| formula | space group | system | functional | local magnetic moment on Ni in the bulk-like region away from the fault [Bohr magnetons] |
|---|---|---|---|---|
| TiN | Fm-3m | Ni on Ti's site at the coherent twin boundary through the cations on (111) | DFT (r2SCAN) | 1.45 |